Simulation summary

Na2CuSbS4 (Amm2) by GGA-PBEsol -> formation energy -0.42 eV per atom
AlB3N4 (No. 38) by GGA-PBEsol -> volume 7.3 Å³ per atom
Cs2CdSbH (No. 11) by mBJ -> onset of strong absorption (10 per μm) 2.365 eV, reflectance at 589 nm 23.01 %, refractive index at 589 nm 2.844, extinction coefficient at 589 nm 0.003, refractive index at 193 nm 1.255, extinction coefficient at 193 nm 1.392
inverse Heusler Ti2FeGa (No. 216), +2.4% uniaxial strain along [111], other dimensions held by SCAN -> density of states within about 0.2 eV of the Fermi level 1.633 states/eV per atom, mean Fermi velocity 1.475 10⁵ m/s